Relaxed structures from a DFT study of these cases:
- solid Os(C10H16)(cod) (C10H16 has SMILES C=C[CH-]CCC(C)=C([CH2-])C); molecular crystal, hypothetical packing copied from the Ru analogue
- gaseous Os(C10H16)(cod) (C10H16 has SMILES C=C[CH-]CCC(C)=C([CH2-])C); hypothetical packing copied from the Ru analogue

They can include metastable forms, forms that only their symmetry keeps from distorting, and reference structures, such as a clean host or a free molecule. Many lattices were held, and may come from another functional.

The crystal (OsC18H28), relaxed in rev-vdW-DF2 with the lattice free:
{"group": "Pbca", "cell": {"a": 8.791, "b": 14.131, "c": 23.781}, "sites": [["C", "8c", 0.0285, 0.0704, 0.4123], ["C", "8c", 0.0295, 0.2415, 0.557], ["C", "8c", 0.0375, 0.0337, 0.2983], ["C", "8c", 0.0376, 0.7458, 0.323], ["C", "8c", 0.0829, 0.1333, 0.315], ["C", "8c", 0.0849, 0.5211, 0.929], ["C", "8c", 0.0967, 0.1968, 0.657], ["C", "8c", 0.1205, 0.5485, 0.8144], ["C", "8c", 0.1231, 0.1397, 0.3778], ["C", "8c", 0.1336, 0.1936, 0.5989], ["C", "8c", 0.1719, 0, 0.1226], ["C", "8c", 0.1806, 0.6067, 0.5375], ["C", "8c", 0.1877, 0.1416, 0.6956], ["C", "8c", 0.2026, 0.6903, 0.5773], ["C", "8c", 0.2311, 0.047, 0.8477], ["C", "8c", 0.2314, 0.5183, 0.568], ["C", "8c", 0.2427, 0.5545, 0.9116], ["C", "8c", 0.2436, 0.0719, 0.1556], ["H", "8c", 0.0122, 0.6702, 0.3302], ["H", "8c", 0.0136, 0.681, 0.194], ["H", "8c", 0.025, 0.5295, 0.2416], ["H", "8c", 0.0482, 0.6054, 0.0578], ["H", "8c", 0.0485, 0.5476, 0.9702], ["H", "8c", 0.0511, 0.2152, 0.5141], ["H", "8c", 0.0528, 0.1814, 0.0567], ["H", "8c", 0.0575, 0.7452, 0.7777], ["H", "8c", 0.061, 0.6011, 0.523], ["H", "8c", 0.0872, 0.5468, 0.6415], ["H", "8c", 0.092, 0.732, 0.9339], ["H", "8c", 0.1027, 0.2125, 0.3931], ["H", "8c", 0.1131, 0.6065, 0.7842], ["H", "8c", 0.1216, 0.6861, 0.6126], ["H", "8c", 0.1436, 0.7381, 0.8455], ["H", "8c", 0.1462, 0.1403, 0.7391], ["H", "8c", 0.1598, 0.1069, 0.8336], ["H", "8c", 0.1655, 0.5173, 0.3371], ["H", "8c", 0.1687, 0.0145, 0.935], ["H", "8c", 0.1783, 0.1583, 0.2882], ["H", "8c", 0.1783, 0.742, 0.0555], ["H", "8c", 0.1879, 0.644, 0.6931], ["H", "8c", 0.2099, 0.0781, 0.1998], ["H", "8c", 0.2225, 0.6386, 0.1361], ["H", "8c", 0.2368, 0.5421, 0.0414], ["H", "8c", 0.2434, 0.129, 0.9248], ["H", "8c", 0.2454, 0.1264, 0.3846], ["H", "8c", 0.2493, 0.1166, 0.4994], ["Os", "8c", 0.0906, 0.04, 0.6346]]}

A free molecule (18 C, 28 H and 1 Os atoms), relaxed in rev-vdW-DF2:
47
pbc="F F F"
H 0.809 -2.81 -0.53
H 1.671 -2.889 -2.086
H 2.439 -2.129 -0.68
H -1.088 -2.582 -2.87
H -2.415 -1.756 -2.035
H -1.222 -2.707 -1.106
H 0.258 -2.62 1.456
H 0.138 -1.949 3.078
H -0.358 1.943 3.62
H -0.885 0.269 3.605
H -2.052 -2.465 1.529
H -2.068 -1.158 2.7
H -1.929 2.648 2.031
H -2.854 1.342 2.779
H 3.607 1.292 -1.871
H 3.454 -0.096 -0.786
H 1.481 0.65 -3.028
H 2.556 -0.748 -3.016
H -0.858 3.329 -0.552
H 0.248 3.155 0.903
H -0.529 1.219 -2.801
H -2.112 0.567 -2.183
H 1.833 -0.781 1.415
H 1.327 1.464 2.111
H -2.433 -0.94 -0.173
H -2.726 1.381 0.138
H 2.419 1.671 0.557
H 0.913 2.432 -2.045
C 1.477 -2.255 -1.199
C -1.352 -2.021 -1.955
C -0.067 -1.726 2.011
C -0.675 1.129 2.948
C -1.573 -1.503 1.777
C -1.942 1.556 2.186
C 2.87 0.641 -1.362
C 1.967 -0.077 -2.361
C -0.02 2.796 -0.094
C -1.018 0.523 -2.114
C 0.77 -0.542 1.558
C 0.466 0.796 1.99
C -1.849 -0.516 0.645
C -2.039 0.884 0.834
C 1.983 1.425 -0.418
C 0.995 2.291 -0.964
C 0.919 -0.916 -1.628
C -0.47 -0.796 -1.903
Os -0.068 0.582 -0.113
